Simulation summary

According to r²SCAN, an O atom (bonded to 3 Ga; 3.26 Å from the defect) at an O vacancy (charge +2; the missing O was bonded to 2 Ga and 1 Zn; nearest metals Ga at 1.9 Å, Ga at 2.1 Å, Zn at 2.5 Å, Ga at 3.4 Å and Ga at 3.5 Å) in amorphous gallium zinc oxide with an atomic Ga:Zn ratio of 2:1 (remark: such values missed their lab check; a learned potential made the glass) has an oxygen-17 quadrupolar coupling C_Q of 5.08 MHz and a quadrupolar asymmetry parameter ηQ of 0.18.
At the r²SCAN level, an O atom (bonded to 1 In, 1 Ga and 1 Zn; 3.25 Å from the defect) at an O vacancy (charge +2; the missing O was bonded to 2 Ga; nearest metals Ga at 1.6 Å, Ga at 2.7 Å, Zn at 2.8 Å, Ga at 3.1 Å and In at 3.5 Å) in amorphous phase of In-Ga-Zn-O with 1:3:2 cation stoichiometry (remark: such values missed their lab check; a learned potential made the glass; includes a lasting rearrangement of the glass) shows an oxygen-17 quadrupolar coupling C_Q of 4.58 MHz and a quadrupolar asymmetry parameter ηQ of 0.74.
According to LAK on r²SCAN geometries, an O atom (bonded to 3 Ga; 3.28 Å from the defect) at an O vacancy with one H 3.4 Å away (charge +1; as H on metal; the missing O was bonded to 1 In and 3 Ga; the metals nearest to the vacant site are Ga at 1.8 Å, Ga at 2.0 Å, Ga at 2.2 Å, In at 2.7 Å and Ga at 3.3 Å) in amorphous indium gallium oxide with an atomic In:Ga ratio of 1:2 (remark: such values missed their lab check; a learned potential made the glass) has an oxygen-17 quadrupolar coupling C_Q of 4.97 MHz.
According to HSE06 on r²SCAN geometries, an O atom (bonded to 2 In and 1 Zn; to 1 In and 2 Zn without the defect; 3.00 Å from the defect) at interstitial H (charge -1; as H on metal; nearest metals Zn at 1.6 Å, Zn at 1.7 Å, In at 2.9 Å, In at 3.3 Å and Zn at 3.6 Å) in amorphous indium zinc oxide with an atomic In:Zn ratio of 2:1 (remark: such values missed their lab check; a learned potential made the glass; usually not the lowest form at this charge; includes a lasting rearrangement of the glass) has an oxygen-17 quadrupolar coupling C_Q of 6.43 MHz.
According to LAK on r²SCAN geometries, an O atom (bonded to 3 Ga; to 1 In and 3 Ga without the defect; 3.64 Å from the defect) at an O vacancy (charge 0; the missing O was bonded to 1 In and 2 Ga; nearest metals In at 1.4 Å, Ga at 1.5 Å, Ga at 2.5 Å, In at 3.4 Å and Ga at 3.6 Å) in amorphous In-Ga oxide (In:Ga = 1:5) (remark: such values missed their lab check; a learned potential made the glass) has an oxygen-17 quadrupolar coupling C_Q of 5.25 MHz.
According to r²SCAN, an O atom (bonded to 3 Ga; 2.38 Å from the defect) at an O vacancy holding one H (charge -1; as H on metal; the missing O was bonded to 3 Ga; nearest metals Ga at 1.5 Å, Ga at 1.7 Å, Ga at 2.0 Å, Ga at 3.1 Å and Ga at 3.3 Å) in amorphous Ga2O3 (remark: such values missed their lab check; a learned potential made the glass; metals trap two of the electrons) has an oxygen-17 quadrupolar coupling C_Q of 5.48 MHz and a quadrupolar asymmetry parameter ηQ of 0.46.
At the r²SCAN level, an O atom (bonded to 1 In and 2 Ga; 3.59 Å from the defect) at an O vacancy (charge +2; the missing O was bonded to 2 In, 1 Ga and 1 Zn; nearest metals In at 2.3 Å, Zn at 2.3 Å, In at 2.9 Å, Ga at 2.9 Å and Ga at 3.4 Å) in amorphous phase of In-Ga-Zn-O with 2:3:1 cation stoichiometry (remark: such values missed their lab check; a learned potential made the glass) shows an oxygen-17 quadrupolar coupling C_Q of 6.02 MHz and a quadrupolar asymmetry parameter ηQ of 0.33.
According to HSE06 on r²SCAN geometries, an O atom (bonded to 2 In and 1 Ga at 1.84 to 2.20 Å) in amorphous indium gallium oxide with an atomic In:Ga ratio of 1:1 (undefected host, quenched structure no. 6) (remark: such values missed their lab check; a learned potential made the glass) has an oxygen-17 quadrupolar coupling C_Q of 6.30 MHz.
At the HSE06 on r²SCAN geometries level, an O atom (bonded to 2 Ga and 1 Zn at 1.84 to 2.03 Å) in amorphous gallium zinc oxide with an atomic Ga:Zn ratio of 1:1 (undefected host, quenched structure no. 4) (remark: such values missed their lab check; a learned potential made the glass) shows an oxygen-17 quadrupolar coupling C_Q of 3.83 MHz.
According to HSE06 on r²SCAN geometries, an O atom (bonded to 1 Ga and 3 Zn at 1.88 to 2.07 Å) in amorphous gallium zinc oxide with an atomic Ga:Zn ratio of 1:2 (undefected host, quenched structure no. 7) (remark: such values missed their lab check; a learned potential made the glass) has an oxygen-17 quadrupolar coupling C_Q of -2.53 MHz.
At the LAK on r²SCAN geometries level, an O atom (bonded to 2 Ga and 1 Zn; to 2 Ga without the defect; 3.26 Å from the defect) at interstitial H (charge -1; as a hydroxyl; nearest metals Ga at 2.2 Å, Ga at 2.7 Å, Ga at 2.7 Å, Ga at 2.8 Å and In at 3.0 Å) in amorphous phase of In-Ga-Zn-O with 1:4:1 cation stoichiometry (remark: such values missed their lab check; a learned potential made the glass; metals trap two of the electrons, and in HSE06 such forms are almost never as stable as charge +1; includes a lasting rearrangement of the glass) shows an oxygen-17 quadrupolar coupling C_Q of 4.76 MHz.
At the HSE06 on r²SCAN geometries level, an O atom (bonded to 2 In and 1 Zn; 3.53 Å from the defect) at an O vacancy with one H 2.6 Å away (charge -1; as H on metal; the missing O was bonded to 2 In and 2 Zn; the metals nearest to the vacant site are In at 1.6 Å, In at 2.0 Å, Zn at 2.2 Å, Zn at 2.3 Å and Ga at 3.4 Å) in low-density amorphous InGaZnO4 (5.24 g/cm³) (remark: such values missed their lab check; a learned potential made the glass; metals trap two of the electrons, and in HSE06 such forms are almost never as stable as charge +1) shows an oxygen-17 quadrupolar coupling C_Q of 5.46 MHz.
At the LAK on r²SCAN geometries level, an O atom (bonded to 2 In and 1 Ga; 2.69 Å from the defect) at an O vacancy holding two H (charge 0; as two H on metals; the missing O was bonded to 3 In and 1 Ga; nearest metals Ga at 1.8 Å, In at 2.3 Å, In at 2.4 Å, In at 2.5 Å and In at 3.6 Å) in amorphous In-Ga-Zn oxide (In:Ga:Zn = 10:1:1) (remark: such values missed their lab check; a learned potential made the glass; includes a lasting rearrangement of the glass) shows an oxygen-17 quadrupolar coupling C_Q of 3.44 MHz.
According to LAK on r²SCAN geometries, an O atom (bonded to 2 Ga; 2.50 Å from the defect) at an O vacancy holding one H (charge -1; as H on metal; the missing O was bonded to 3 Ga; nearest metals Ga at 1.8 Å, Ga at 1.8 Å, Ga at 1.9 Å, Zn at 3.6 Å and Ga at 3.6 Å) in amorphous gallium zinc oxide with an atomic Ga:Zn ratio of 5:1 (remark: such values missed their lab check; a learned potential made the glass; metals trap two of the electrons) has an oxygen-17 quadrupolar coupling C_Q of -4.86 MHz.
At the LAK on r²SCAN geometries level, an O atom (bonded to 4 In; 2.58 Å from the defect) at an O vacancy holding one H (charge +1; as H on metal; the missing O was bonded to 4 In; nearest metals In at 1.9 Å, In at 2.3 Å, In at 2.6 Å, In at 2.8 Å and In at 3.3 Å) in amorphous In-Ga oxide (In:Ga = 3:1) (remark: such values missed their lab check; a learned potential made the glass) shows an oxygen-17 quadrupolar coupling C_Q of 1.82 MHz.
According to r²SCAN, an O atom (bonded to 3 In and 1 Zn; 4.00 Å from the defect) at an O vacancy holding one H (charge -1; as H on metal; the missing O was bonded to 4 In; nearest metals In at 1.9 Å, In at 2.0 Å, In at 2.3 Å, In at 2.9 Å and Zn at 3.7 Å) in amorphous indium zinc oxide with an atomic In:Zn ratio of 5:1 (remark: such values missed their lab check; a learned potential made the glass; it may ionize in a larger cell; metals trap two of the electrons, and in HSE06 such forms are almost never as stable as charge +1; the sign means little, as η is near 1) has an oxygen-17 quadrupolar coupling C_Q of -1.73 MHz and a quadrupolar asymmetry parameter ηQ of 0.90.